According to r²SCAN+rVV10, NaAgHgCl5 (Cc, No. 9) has a spin polarisation of a current along its best direction of 0.0 %, a largest altermagnetic splitting of 0.00 eV, a mean altermagnetic splitting of 0.000 eV and a lead of the best altermagnetic order over the best other of -6.5 meV per magnetic atom.
At the r2SCAN level, Ca2Rh3As (R-3m, No. 166) shows a net moment of 0.00 μB per atom.